Computed values

[MACE-MPA-0 (machine-learned potential)] TaNb2TiC3 in R3m, no. 160: G_H = 43.79 GPa, polycrystalline Young's modulus (Hill) = 123.7 GPa, elastic tensor component C11 = 453.6 GPa, elastic tensor component C12 = 173.0 GPa, elastic tensor component C13 = 149.6 GPa, elastic tensor component C33 = 315.8 GPa